When tetragonal Ag₁₅InMg₄ (space group P4/mmm) is calculated with DFT (r2SCAN), the wavelength of the reflectance dip is 460 nm and the reflectivity at the dip is 58 %. We ran DFT (r2SCAN) on hexagonal aluminum diboride (space group P6/mmm) and found that its wavelength of the reflectance dip is 390 nm and its reflectivity at the dip is 28 %. When tetragonal Au₃Ba₂PtSb₄ (space group P4̄m2) is calculated with r²SCAN+rVV10, the wavelength of the reflectance dip is 690 nm and the reflectivity at the dip is 44 %. When cubic HfMgNi₂ (space group Fm3̄m) is calculated with DFT (r2SCAN), the wavelength of the reflectance dip is 680 nm and the reflectivity at the dip is 36 %. We ran DFT (r2SCAN) on tetragonal Ag₃Ca₂InSn₄ (space group P4̄m2) and found that its wavelength of the reflectance dip is 660 nm and its reflectivity at the dip is 50 %. When BaSrAuGeSi2 (space group Fmmm) is calculated with DFT (r2SCAN), the wavelength of the reflectance dip is 720 nm and the reflectivity at the dip is 40 %. When tetragonal AgAl₄Ca₂Zn₃ (space group P4̄m2) is calculated with DFT (r2SCAN), the wavelength of the reflectance dip is 420 nm and the reflectivity at the dip is 52 %. When hexagonal MgSc₆Y (space group P6̄m2) is calculated with DFT (r2SCAN), the wavelength of the reflectance dip is 630 nm and the reflectivity at the dip is 53 %.